Calculated properties

crystal  symmetry  system  functional  remark  average volume per atom [A^3/atom]
Sr2PdCu  #160  biaxially strained by -3% in the (11-20) plane  HSE06  -  31.6
MgBiS2I  #12  -  r2SCANh  -  26.0
ZrAg2In  #10  -  r2SCAN  doubtful  20.2
Nb5In  #123  biaxially strained by +1.2% in the (001) plane  r2SCAN+D3(BJ)-ATM  -  18.6